Simulation summary

* hexagonal YGaO3 (P63cm): SCAN calculated VBM–CBM gap 3.58 eV
* Y2NiP (Amm2), (010) surface, 11.6 Å film: MGGAC calculated VBM–CBM gap 0.00 eV
* Al6ZnAg3 (P-3m1, No. 164), (10-10) surface plane, t_film = 10.2 Å: HSE03 calculated VBM–CBM gap 0.00 eV
* MnCuSrTe3 (P21/m, No. 11): hybrid DFT (HSE06) calculated VBM–CBM gap 0.00 eV
* W3GeSi5 (I4mm, No. 107): HISS calculated VBM–CBM gap 0.00 eV
* In8Zr3Hf3 (Amm2, No. 38): DFT (PBEsol) calculated VBM–CBM gap 0.00 eV
* scheelite-type PrAsO4: OFR2 calculated VBM–CBM gap 0.48 eV
* KClF2 (R-3m, No. 166), (11-20) surface plane, t_film = 13.0 Å: HSEsol calculated VBM–CBM gap 5.16 eV
* GaAlIn6Sb8 (Amm2, No. 38): hybrid DFT (HSE06) calculated VBM–CBM gap 0.51 eV
* Al4Ni2PtIr (I4mm, No. 107), (100) surface plane, t_film = 8.1 Å: hybrid DFT (HSE06) calculated VBM–CBM gap 0.00 eV
* SnAu, (110) film, about 15 Å thick, with Al for the outermost Sn: HLE17 calculated VBM–CBM gap 0.00 eV
* W3Nb2Ta (P4/mmm, No. 123), (110) surface plane, t_film = 9.1 Å: optB88-vdW calculated VBM–CBM gap 0.00 eV
* Co4Ni3 (Immm): vdW-DF-cx calculated VBM–CBM gap 0.00 eV
* PtSnTi2Se8 (C2/m, No. 12): r2SCAN+SOC (remark: doubtful: the gap is so narrow that the bands may be crossed or inverted) calculated VBM–CBM gap 0.13 eV
* Si4C (I41/amd, No. 141): DFT (PBEsol) calculated VBM–CBM gap 0.00 eV; vs lab value: Si0.8C0.2 (alloy, amorphous): band gap = 2.0 eV (film, plasma-deposited from SiH4 and C2H4)
* SrAgCrTe3 (P21/m), (010) surface, 8.4 Å film: hybrid DFT (HSE06) calculated VBM–CBM gap 0.57 eV
* Zr2HfSe3Te3 (Cm, No. 8): N12-SX calculated VBM–CBM gap 0.00 eV
* TaFeGe (Pnma), (010) surface, 7.6 Å film: DFT (PBEsol) calculated VBM–CBM gap 0.00 eV
* MoBaF6 (R-3m, No. 166), (11-20) surface plane, t_film = 7.5 Å: hybrid DFT (HSE06) calculated VBM–CBM gap 2.40 eV
* CaSr4O5 (I4/m, No. 87): HISS calculated VBM–CBM gap 5.67 eV
* AlIn2Sr2 (C2/m, No. 12), (100) surface plane, t_film = 10.4 Å: hybrid DFT (HSE06) calculated VBM–CBM gap 0.00 eV
* VTi2WO8 (Cmmm, No. 65): hybrid DFT (HSE06) (remark: not the ground state) calculated VBM–CBM gap 0.00 eV
* Ga3AlMg10Ca2 (C2, No. 5): hybrid DFT (HSE06) calculated VBM–CBM gap 0.00 eV
* Ir5Pd (P4/mmm): PBEsol+DMFT calculated VBM–CBM gap 0.00 eV